DFT results

amorphous Si3N4 with 4.3 NH2 and 4.3 NH per nm², reaction RuO4 → RuO4* (in which the surface's Si-N bond parts) at a full inhibitor layer of acetylacetone (enol) (bound by Hacac + NH2* → C5H7O2* + NH3; 3.4 per nm²), less one molecule per cell,, 1.16 nm² cell, gas at 10 Pa / transition-state theory on HSE06-D3(BJ)//r²SCAN+rVV10 (remark: not checked against measurements; from a constrained structure, not a true saddle; its edge-sharing tetrahedra may be unusually reactive; one patch of a glass that a learned potential made; other bonds change too; the final products' energy is unknown; the slab has a lower form; with estimated vibrations) / log10 of the net rate per site in s⁻¹, ignoring competing reactions (150 °C): -32.3 / log10 of the net rate per site in s⁻¹, ignoring competing reactions (250 °C): -25.9 / log10 of the net rate per site in s⁻¹, ignoring competing reactions (350 °C): -21.6
amorphous SiO2 with 4.1 OH per nm², reaction O-[C4H12NSi]* + WF6 → O-WF5* + [C4H12NSi]F at a full inhibitor layer of bis(dimethylamino)dimethylsilane (bound by SiMe2(NMe2)2 + H* → SiC4H12N* + C2H7N; 2.1 per nm²), less one molecule per cell,, 1.45 nm² cell, gas at 10 Pa / transition-state theory on r²SCAN+rVV10 (remark: not checked against measurements; one patch of a glass that a learned potential made; the reference layer relaxed to a lower form; the slab has a lower form; with estimated vibrations) / log10 of the net rate per site in s⁻¹, ignoring competing reactions (250 °C): -15.8 / log10 of the net rate per site in s⁻¹, ignoring competing reactions (400 °C): -12.4 / log10 of the net rate per site in s⁻¹, ignoring competing reactions (550 °C): -10.2
wz-CoO(0001) with 5.7 bridging OH nm⁻², as a model of the native oxide on cobalt, reaction OH* + Hacac → acac* + H2O (Hacac = acetylacetone (enol)), 1.40 nm² cell, gas at 10 Pa / transition-state theory on r²SCAN+rVV10 (remark: this method missed its lab check on sticking probabilities) / log10 of the net rate per site in s⁻¹, ignoring competing reactions (150 °C): 4.4 / log10 of the net rate per site in s⁻¹, ignoring competing reactions (250 °C): 4.3 / log10 of the net rate per site in s⁻¹, ignoring competing reactions (350 °C): 4.2 / log10 of the net rate per site in s⁻¹, ignoring competing reactions (450 °C): 3.9
a-Al<sub>2</sub>O<sub>3</sub> (7.2 OH/nm²), reaction Mo(CO)6 → Mo(CO)5* + CO at a full inhibitor layer of 1-octanethiol (bound by OctSH + OH* → C8H17S* + H2O; 4.5 per nm²), 1.11 nm² cell, gas at 10 Pa / transition-state theory on rev-vdW-DF2//r²SCAN+rVV10 (remark: not checked against measurements; from a constrained structure, not a true saddle; one patch of a glass that a learned potential made; the final products' energy is unknown; the slab has a lower form; with estimated vibrations) / log10 of the net rate per site in s⁻¹, ignoring competing reactions (150 °C): -53.1 / log10 of the net rate per site in s⁻¹, ignoring competing reactions (250 °C): -43.0 / log10 of the net rate per site in s⁻¹, ignoring competing reactions (350 °C): -36.1
a-HfO<sub>2</sub> (6.7 OH/nm²), reaction O-H* + HfCp(NMe2)3 → O-Hf(C5H5)(NMe2)2* + HNMe2 (HfCp(NMe2)3 = (cyclopentadienyl)tris(dimethylamido)hafnium) at a full inhibitor layer of methanethiol (bound by MeSH + OH* → CH3S* + H2O; 3.3 per nm²), 1.19 nm² cell, gas at 10 Pa / transition-state theory on HSE06-D3(BJ)//r²SCAN+rVV10 (remark: not checked against measurements; a spectator ligand has slipped on or left its metal; one patch of a glass that a learned potential made; the top may be a constrained point on the way into the layer; with estimated vibrations) / log10 of the net rate per site in s⁻¹, ignoring competing reactions (150 °C): -14.1 / log10 of the net rate per site in s⁻¹, ignoring competing reactions (250 °C): -12.8 / log10 of the net rate per site in s⁻¹, ignoring competing reactions (350 °C): -11.9
clean TiN(100), reaction C4H9S* → C4H9* + S* at a full inhibitor layer of butanethiol (bound by BuSH → C4H9S* + ½ H2; 5.6 per nm²), 1.78 nm² cell / transition-state theory on optB88-vdW//r²SCAN+rVV10 (remark: r2SCAN+rVV10 missed its lab check on layers' densities and losses; the loss may only thin the layer; the product can fall back, so it assumes a further step that takes 1 s; the products may lie far above their lowest places) / log10 of the net rate per site in s⁻¹, ignoring competing reactions (150 °C): -25.5 / log10 of the net rate per site in s⁻¹, ignoring competing reactions (250 °C): -20.6 / log10 of the net rate per site in s⁻¹, ignoring competing reactions (350 °C): -17.2 / log10 of the net rate per site in s⁻¹, ignoring competing reactions (450 °C): -14.8
hydroxylated m-ZrO<sub>2</sub>(-111) with 4.5 bridging OH/nm², reaction C4H12NOSi* + H* → C4H13NOSi at a full inhibitor layer of bis(dimethylamino)dimethylsilane (bound by SiMe2(NMe2)2 + H* → SiC4H12N* + C2H7N; 2.3 per nm²), 1.33 nm² cell / transition-state theory on r²SCAN+rVV10 (remark: this method missed its lab check on layers' densities and losses) / log10 of the net rate per site in s⁻¹, ignoring competing reactions (150 °C): -7.9 / log10 of the net rate per site in s⁻¹, ignoring competing reactions (250 °C): -2.4 / log10 of the net rate per site in s⁻¹, ignoring competing reactions (350 °C): 1.3 / log10 of the net rate per site in s⁻¹, ignoring competing reactions (450 °C): 3.9
Si<sub>0.5</sub>Ge<sub>0.5</sub>(100)-(2×1):H (1 H per dimer atom), reaction PH3 → PH2* + H* (opening one of the surface's Si-Ge bonds), 1.22 nm² cell, gas at 10 Pa / transition-state theory on ωB97M-V//r²SCAN+rVV10 (remark: r2SCAN+rVV10 missed its lab check on sticking probabilities; one random arrangement of the alloy; the product can fall back, so it assumes a further step that takes 1 s) / log10 of the net rate per site in s⁻¹, ignoring competing reactions (150 °C): -18.3 / log10 of the net rate per site in s⁻¹, ignoring competing reactions (250 °C): -14.6 / log10 of the net rate per site in s⁻¹, ignoring competing reactions (350 °C): -12.0 / log10 of the net rate per site in s⁻¹, ignoring competing reactions (450 °C): -10.2
clean ruthenium (0001) surface, reaction HfCl4 → HfCl3* + Cl* at a full inhibitor layer of 3-hexyne (bound by hexyne → C6H9* + ½ H2; 3.2 per nm²), less one molecule per cell,, 1.57 nm² cell, gas at 10 Pa / transition-state theory on optB88-vdW//r²SCAN+rVV10 (remark: not checked against measurements; from a constrained structure, not a true saddle; the product can fall back, so it assumes a further step that takes 1 s; the top may be a constrained point on the way into the layer; with estimated vibrations) / log10 of the net rate per site in s⁻¹, ignoring competing reactions (150 °C): -2.4 / log10 of the net rate per site in s⁻¹, ignoring competing reactions (250 °C): -4.5 / log10 of the net rate per site in s⁻¹, ignoring competing reactions (350 °C): -5.8
a-Ta<sub>2</sub>O<sub>5</sub> (4.7 OH/nm²), reaction O-H* + Ru(EtCp)2 → O-Ru(EtCp)* + EtCpH (Ru(EtCp)2 = bis(ethylcyclopentadienyl)ruthenium) at a full inhibitor layer of acetic acid (bound by AcOH + OH* → C2H3O2* + H2O; 3.9 per nm²), less one molecule per cell,, 1.27 nm² cell, gas at 10 Pa / transition-state theory on HSE06-D3(BJ)//r²SCAN+rVV10 (remark: not checked against measurements; no saddle was found; one patch of a glass that a learned potential made; other bonds change too; the products lie above the transition state; the slab has a lower form; with estimated vibrations) / log10 of the net rate per site in s⁻¹, ignoring competing reactions (150 °C): -14.5 / log10 of the net rate per site in s⁻¹, ignoring competing reactions (250 °C): -8.3 / log10 of the net rate per site in s⁻¹, ignoring competing reactions (350 °C): -5.8
a-TiO<sub>2</sub> (4.1 OH/nm²), reaction [C2H5O]* + Hf(NMe2)4 → NMe2* + [C2H5O]Hf(NMe2)3 (Hf(NMe2)4 = tetrakis(dimethylamido)hafnium) at a full inhibitor layer of ethanol (bound by EtOH + OH* → C2H5O* + H2O; 4.1 per nm²), less one molecule per cell,, 1.46 nm² cell, gas at 10 Pa / transition-state theory on optB88-vdW//r²SCAN+rVV10 (remark: not checked against measurements; a higher saddle may lie on the way; in the adsorbed product the ligand only bridges to the surface; no saddle was found; one patch of a glass that a learned potential made; the products lie above the transition state; with estimated vibrations) / log10 of the net rate per site in s⁻¹, ignoring competing reactions (150 °C): 0.6 / log10 of the net rate per site in s⁻¹, ignoring competing reactions (250 °C): 3.0 / log10 of the net rate per site in s⁻¹, ignoring competing reactions (350 °C): 3.0
bare Co(0001), reaction [C4H9S]* + HfCl4 → Cl* + [C4H9S]HfCl3 at a full inhibitor layer of butanethiol (bound by BuSH → C4H9S* + ½ H2; 6.1 per nm²), 1.47 nm² cell, gas at 10 Pa / transition-state theory on r²SCAN+rVV10 (remark: not checked against measurements; a higher saddle may lie on the way; an inhibitor lifts off the surface, over an unknown barrier; an unconfirmed saddle; the separated products may be too high; with estimated vibrations) / log10 of the net rate per site in s⁻¹, ignoring competing reactions (150 °C): -18.7 / log10 of the net rate per site in s⁻¹, ignoring competing reactions (250 °C): -15.3 / log10 of the net rate per site in s⁻¹, ignoring competing reactions (350 °C): -12.9
clean molybdenum (110) surface, reaction MoO2Cl2 → MoO2Cl* + Cl* at a full inhibitor layer of 1-hexyne (bound by BuCCH → C6H9* + ½ H2; 5.9 per nm²), 1.54 nm² cell, gas at 10 Pa / transition-state theory on rev-vdW-DF2//r²SCAN+rVV10 (remark: not checked against measurements; from a constrained structure, not a true saddle; the inhibitors move aside, over an unknown barrier; the product can fall back, so it assumes a further step that takes 1 s; the top may be a constrained point on the way into the layer; with estimated vibrations) / log10 of the net rate per site in s⁻¹, ignoring competing reactions (250 °C): -21.5 / log10 of the net rate per site in s⁻¹, ignoring competing reactions (400 °C): -16.9 / log10 of the net rate per site in s⁻¹, ignoring competing reactions (550 °C): -15.4
Si(100)-(2×1) with H-Si-Si-H surface dimers (one H per dimer atom), reaction Si-H* + Ge2H6 → Si-GeH2(GeH3)* + H2, 1.18 nm² cell, gas at 10 Pa / transition-state theory on r²SCAN+rVV10 (remark: this method missed its lab check on sticking probabilities; an upper limit; with estimated vibrations) / log10 of the net rate per site in s⁻¹, ignoring competing reactions (150 °C): -22.4 / log10 of the net rate per site in s⁻¹, ignoring competing reactions (250 °C): -17.9 / log10 of the net rate per site in s⁻¹, ignoring competing reactions (350 °C): -14.8 / log10 of the net rate per site in s⁻¹, ignoring competing reactions (450 °C): -12.5
amorphous WO<sub>3</sub> slab with a surface OH density of 4.1 per nm², modeling the native oxide on tungsten, reaction [C2H3O2]* + Ru(tmm)(CO)3 → [C2H3O2]Ru(tmm)(CO)2* + CO (Ru(tmm)(CO)3 = tricarbonyl(trimethylenemethane)ruthenium) at a full inhibitor layer of acetic acid (bound by AcOH + OH* → C2H3O2* + H2O; 3.4 per nm²), less one molecule per cell,, 1.46 nm² cell, gas at 10 Pa / transition-state theory on r²SCAN+rVV10 (remark: not checked against measurements; an unconfirmed saddle; one patch of a glass that a learned potential made; with estimated vibrations) / log10 of the net rate per site in s⁻¹, ignoring competing reactions (150 °C): -16.0 / log10 of the net rate per site in s⁻¹, ignoring competing reactions (250 °C): -13.1 / log10 of the net rate per site in s⁻¹, ignoring competing reactions (350 °C): -11.1
clean copper (111) surface, reaction [C2H3O2]* + Zr(NMe2)4 → NMe2* + [C2H3O2]Zr(NMe2)3* (Zr(NMe2)4 = tetrakis(dimethylamido)zirconium) at a full inhibitor layer of acetic acid (bound by AcOH → C2H3O2* + ½ H2; 6.7 per nm²), less one molecule per cell,, 1.48 nm² cell, gas at 10 Pa / transition-state theory on optB88-vdW//r²SCAN+rVV10 (remark: not checked against measurements; from a constrained structure, not a true saddle; the product can fall back, so it assumes a further step that takes 1 s; the top may be a constrained point on the way into the layer; with estimated vibrations) / log10 of the net rate per site in s⁻¹, ignoring competing reactions (150 °C): -4.4 / log10 of the net rate per site in s⁻¹, ignoring competing reactions (250 °C): -6.9 / log10 of the net rate per site in s⁻¹, ignoring competing reactions (350 °C): -8.6
clean iridium (111) surface, reaction Ru(tmm)(CO)3 → C7H5O3Ru* + H* (by C-H scission; Ru(tmm)(CO)3 = tricarbonyl(trimethylenemethane)ruthenium), 1.02 nm² cell, gas at 10 Pa / transition-state theory on optB88-vdW//r²SCAN+rVV10 (remark: r2SCAN+rVV10 missed its lab check on sticking probabilities; assumes that the H is carried off; the adsorbed molecule has a nearly broken bond; with estimated vibrations) / log10 of the net rate per site in s⁻¹, ignoring competing reactions (150 °C): 3.9 / log10 of the net rate per site in s⁻¹, ignoring competing reactions (250 °C): 4.2 / log10 of the net rate per site in s⁻¹, ignoring competing reactions (350 °C): 4.1 / log10 of the net rate per site in s⁻¹, ignoring competing reactions (450 °C): 4.1
clean tungsten (110) surface, reaction MoOF4 → MoF4* + O* at a full inhibitor layer of acetylacetone (enol) (bound by Hacac → C5H7O2* + ½ H2; 2.7 per nm²), 1.48 nm² cell, gas at 10 Pa / transition-state theory on r²SCAN+rVV10 (remark: not checked against measurements; from a constrained structure, not a true saddle; the adsorbed precursor is ionized, so this holds only at about one per cell; the product can fall back, so it assumes a further step that takes 1 s; with estimated vibrations) / log10 of the net rate per site in s⁻¹, ignoring competing reactions (250 °C): -4.0 / log10 of the net rate per site in s⁻¹, ignoring competing reactions (400 °C): -3.4 / log10 of the net rate per site in s⁻¹, ignoring competing reactions (550 °C): -4.1